Ta-Au-Ga compound TaAu2Ga (space group Cmmm) / PBEsol / electronic density of states near the Fermi level (within about 0.4 eV): 0.476 states/eV per atom / largest normal-mode wavenumber at the simulation cell's Brillouin-zone center: 151.8 cm⁻¹
Nb4Ni4SiGe3 (space group I4mm) / optB88-vdW / electronic density of states near the Fermi level (within about 0.4 eV): 0.723 states/eV per atom
barium selenide (Ba3Se) (space group R-3m) / r2SCAN / electronic density of states near the Fermi level (within about 0.4 eV): 1.209 states/eV per atom
WS2O (space group P6/mmm) / HSE12s+SOC / electronic density of states near the Fermi level (within about 0.4 eV): 0.256 states/eV per atom